{"formula": "InS", "sg": "R-3m", "case": "at 600 K", "xc": "r2SCAN+rVV10", "median speed of the phonons responsible for heat conduction along the easiest heat-flow direction [km/s]": 1.5, "median relaxation time τ of the heat carriers in the direction of maximum thermal conductivity [ps]": 14}
{"formula": "defect chalcopyrite ZnIn2Se4", "case": "holes", "xc": "HSE06 + spin-orbit coupling", "S at carrier concentration 1e+18 cm⁻³ and T = 300 K [μV/K]": 483, "S at carrier concentration 1e+19 cm⁻³ and T = 300 K [μV/K]": 296, "S at carrier concentration 1e+20 cm⁻³ and T = 300 K [μV/K]": 145, "S at carrier concentration 1e+21 cm⁻³ and T = 300 K [μV/K]": 50}